Calculated properties

Calculations on FeCoPdPt (I-4m2) with DFT (r2SCAN) (remark: metallic, and in good metals electrons carry most of the heat) yield a B/G ratio of 2.54, a longitudinal wave speed c<sub>L</sub> of 4.89 km s⁻¹, a transverse elastic wave velocity v<sub>t</sub> of 2.49 km s⁻¹, an average elastic wave velocity v<sub>m</sub> of 2.79 km s⁻¹, a Debye temperature (Θ<sub>D</sub>) of 348 K and a minimum phonon thermal conductivity of 0.97 W/(m K).